Crystal  Case  Method  Remark  Energy of adsorption of the unreacted species (exothermic taken as negative) [eV]  E_rxn (non-interacting reactants to non-interacting products) [eV]  E(separated products) − E(separated reactants) at the best site found [eV]  pre-desorption reaction energy E_rxn (vs. separated reactants) [eV]  Energy required to desorb the gaseous product [eV]
α-cristobalite SiO2(101) with 4.9 single silanols per nm²  reaction O-B(OMe)2* + H2O → O-B(OH)(OMe)* + MeOH (co-reactant's ligand exchange; following O-H* + B(OMe)3 → O-B(OMe)2* + MeOH; the grafted B is bonded to one O of the surface), 1.63 nm² cell  r²SCAN+rVV10  not checked against measurements  -0.77  0.33  0.03  -0.49  0.82